Computed values

NbPdGa (I4mm) was studied in HSE06, where its theoretical band gap equals 0.00 eV.
Within r²SCAN, BaCoAl4 (Pmma) is found to have a theoretical band gap of 0.00 eV.
C8H16BaN4O9S2 (P-1) was studied in HSE06, where its theoretical band gap equals 3.96 eV.
K2LiVAs2 (Ibam) was studied in HSE06, where its theoretical band gap equals 0.73 eV.
Ba2PdH4 (Pnma) was studied in HSE06, where its theoretical band gap equals 2.35 eV.
Within HSE06, FrAt2 (C2/m) is found to have a theoretical band gap of 1.36 eV.
Y2PdAs2 (P6_3mc) was studied in HSE06, where its theoretical band gap equals 0.00 eV.
Within HSE06, Rb2SrCeTe4 (P2/m) is found to have a theoretical band gap of 1.15 eV.
Ag2RuO4 (C2/m) was studied in HSE06, where its theoretical band gap equals 0.44 eV.
KBa2P5O15 (Pc) was studied in HSE06, where its theoretical band gap equals 7.14 eV.
Fr2BiCuBr6 (Fm-3m) was studied in HSE06, where its theoretical band gap equals 1.62 eV.
Within HSE06, Al5Sb3Se3 (Pmm2) is found to have a theoretical band gap of 1.39 eV.
Within HSE06, TlBiCo2Cl8 (R-3) is found to have a theoretical band gap of 3.96 eV.
LaAgPoS (R-3m) was studied in HSE06, where its theoretical band gap equals 1.91 eV.
MnAsO4 (Cmmm) was studied in HSE06, where its theoretical band gap equals 3.60 eV.
Ag6CrF12 (R-3) was studied in HSE06, where its theoretical band gap equals 0.20 eV.